First-principles data

## orthorhombic NbO₈Ta₂Ti [Cmmm], 4 GPa
revPBE results
D(E) averaged from about 0.4 eV below to about 0.4 eV above EF: 0.537 states/eV per atom